{"compound": "NiCuAl", "space_group": "No. 63", "method": "DFT-LDA", "remark": "without LO-TO splitting", "maximum zone-center phonon frequency (no LO-TO splitting) [cm-1]": 364}